Simulation summary

When the (110) surface of Fe5Pt2PdNi2 (P4/mmm) (7.4 Å film) is calculated with HSE, the magnetic moment per atom is 1.86 Bohr magnetons per atom. We ran r²SCAN on the Ni8Sb(001) surface (I4/mmm, tetragonal) (t_film = 7.2 Å) (remark: doubtful) and found that its magnetic moment per atom is 0.50 Bohr magnetons per atom. When the (100) surface of GdPd2Si (Pnma) (3.7 Å film) is calculated with HSE, the magnetic moment per atom is 1.82 Bohr magnetons per atom. When the RbLiRuF6(11-20) surface (P312, trigonal) (t_film = 10.6 Å) is calculated with HSEsol (remark: doubtful), the magnetic moment per atom is 0.11 Bohr magnetons per atom. We ran HSE on Fe3Pt2Ni (P4/mmm, tetragonal) and found that its magnetic moment per atom is 1.85 Bohr magnetons per atom. When a film with its surfaces parallel to the (010) planes of MgOsO4 (~13 Å slab cut parallel to {110} of the tetragonal parent structure, with Se occupying the outermost O sites) is calculated with HISS (remark: doubtful: the k-mesh, or the interpolation on it, may be too coarse), the magnetic moment per atom is 0.14 Bohr magnetons per atom. When CeHg (Pm-3m, cubic) is calculated with r²SCAN, the magnetic moment per atom is 0.74 Bohr magnetons per atom. We ran BLYP on the O′3-type Na3SbCo2O6(010) surface (t_film = 4.5 Å) and found that its magnetic moment per atom is 0.50 Bohr magnetons per atom. We ran GGA-PBEsol on the wolframite-type FeMoO4(001) surface (t_film = 7.3 Å) and found that its magnetic moment per atom is 0.67 Bohr magnetons per atom. We ran HSE on the Ru2CoCuAl4(110) surface (P4mm, tetragonal) (t_film = 10.5 Å) and found that its magnetic moment per atom is 0.12 Bohr magnetons per atom. We ran WC on the (001) surface of CeTiGe (I4/mmm) (7.9 Å film) and found that its magnetic moment per atom is 0.41 Bohr magnetons per atom. We ran r²SCAN on H2MnOCl2 (Pnma, orthorhombic) and found that its magnetic moment per atom is 0.83 Bohr magnetons per atom. We ran GGA-PBEsol on MnVSb2O8 (Cmmm, orthorhombic) and found that its magnetic moment per atom is 0.47 Bohr magnetons per atom. When CoPd (Fm-3m) is measured, the saturation moment per atom is 1.16 μB (extrapolated to 0 K and infinite field, magnetic induction). We ran GGA-PBEsol on CoPd (P-6m2, hexagonal) and found that its magnetic moment per atom is 1.09 Bohr magnetons per atom. When Ta6WCo5 (Immm, orthorhombic) is calculated with r²SCAN (remark: not the ground state), the magnetic moment per atom is 0.71 Bohr magnetons per atom. We ran HSE on Mn4FeNi5 (C2/m, monoclinic) and found that its magnetic moment per atom is 2.41 Bohr magnetons per atom. We ran HSE on the Sr3Cr2O8(100) surface (C2, monoclinic) (t_film = 8.6 Å) and found that its magnetic moment per atom is 0.15 Bohr magnetons per atom. We ran GGA-PBEsol on the Ti2Pd2Sn(10-11) surface (R-3m, rhombohedral) (t_film = 7.4 Å) and found that its magnetic moment per atom is 0.25 Bohr magnetons per atom. We ran GGA-PBEsol on BaAu2VSe4 (I222, orthorhombic) and found that its magnetic moment per atom is 0.13 Bohr magnetons per atom. We ran r2SCAN+D3(BJ)-ATM on Mg4VO5 (I4/m, tetragonal) (remark: not the ground state) and found that its magnetic moment per atom is 0.30 Bohr magnetons per atom. When the (110) surface of Sc4FeZn3 (P4/mmm) (9.1 Å film) is calculated with HSE, the magnetic moment per atom is 0.09 Bohr magnetons per atom. When the CoO(10-10) surface (P6_3mc, hexagonal) (t_film = 11.7 Å) is calculated with TASK (remark: not the ground state), the magnetic moment per atom is 1.50 Bohr magnetons per atom. We ran HSE on Ce4Cu4O4TeS3 (I4mm, tetragonal) and found that its magnetic moment per atom is 0.25 Bohr magnetons per atom. We ran HSE03 on a film with its surfaces parallel to the (0001) planes of CoCu4 (approximately 10 Å thick, {111} in cubic notation, with iron replacing the outermost copper) and found that its magnetic moment per atom is 1.61 Bohr magnetons per atom.